DFT results

crystal	space group	system	method	remark	ballistic Landauer conductance at μ − EF = -0.2 eV [G₀]	ballistic Landauer conductance at μ − EF = -0.1 eV [G₀]	ballistic Landauer conductance at μ − EF = +0.1 eV [G₀]	ballistic Landauer conductance at μ − EF = +0.2 eV [G₀]
W	Im-3m	free-standing 0.47 nm diameter [111] nanowire, 3 atoms per repeat, 300 K, current along the wire	PBEsol on rescaled r2SCAN geometries	not checked against measurements; functionals differ widely on its moments	4.08	6.53	7.00	6.98